Task: estimate the r²SCAN result for HfNi₄Ga₃ in P4/mmm.
Answer: E_f -0.4 eV/atom